orthorhombic TiTaPt2AlCu3 (Pmm2, no. 25) was studied in r²SCAN, where its longest Al bond length in the first coordination shell equals 2.799 Å.
Within PBEsol, tetragonal Cu8Pb intermetallic (I4/mmm, no. 139) is found to have a calculated energy gap of 0.00 eV.
Within MACE-MPA-0 (machine-learned potential), tetragonal Co4Ni3Ag intermetallic (P-4m2, no. 115) is found to have a V/N of 11.8 Å3/atom.
Within PBEsol, tetragonal sodium indium gallium selenide Na2InGaSe4 (I-4, no. 82) is found to have an elastic tensor component C13 of 24.95 GPa, an elastic tensor component C33 of 21.84 GPa, an elastic tensor component C44 of 14.02 GPa, a Poisson's ratio νH in the Hill approximation of 0.368, a vL (polycrystal) of 2.991 km s⁻¹ and a transverse elastic wave velocity in the polycrystal of 1.367 km s⁻¹.